Simulation summary

According to rev-vdW-DF2, Au2AgNa3C6 in C2/m (remark: doubtful: it includes the strain energy of another functional's geometry) has an excess enthalpy over a mechanical mixture of P4/mmm NaAgC2 and P4/mmm NaAuC2 of -2.348 meV/atom.